Simulation summary

CoY₂S₂Te₂O₁₄ in #2, La at the Y position, 1 out of 4 | r2SCAN+rVV10 (remark: doubtful: it includes the strain energy of another functional's geometry) | substitution energy: 0.22 eV
MgTe₂ in #58, Sb at the Te position, 1 out of 32 | r2SCAN+D3(BJ)-ATM (remark: doubtful: it includes the strain energy of another functional's geometry) | substitution energy: 1.31 eV
Al₃GaCo₃ in #166, Pb at the Ga position, 1 out of 4 | GGA-PBEsol | substitution energy: 2.20 eV
In₇P₂As₄Sb in #8, Pb at the In position (site 7 of 7), 1 out of 21 | r2SCAN+SOC (remark: doubtful: it includes the strain energy of another functional's geometry) | substitution energy: 1.47 eV
Ir₂TaZr in #123, Co at the Ir position, 1 out of 16 | vdW-DF2 (remark: doubtful: it includes the strain energy of another functional's geometry) | substitution energy: 1.07 eV
Al₄GaNAs₄ in #8, Si at the As position (site 1 of 4), 1 out of 20 | r2SCAN+SOC (remark: doubtful: it includes the strain energy of another functional's geometry) | substitution energy: 2.16 eV
AlIn₃P₃Sb in #6, Bi at the Sb position, 1 out of 4 | DFT-LDA (remark: doubtful: it includes the strain energy of another functional's geometry) | substitution energy: 0.50 eV
zinc-blende AlN, Zr at the Al position, 1 out of 27 | GGA-PBEsol | substitution energy: 1.99 eV